Simulation summary

CaSbF (Pmmn), no spin / DFT (r2SCAN) / formation energy -2.39 eV atom⁻¹
LiYZrON2 (P3m1) / r2SCAN+rVV10 / formation energy -2.23 eV atom⁻¹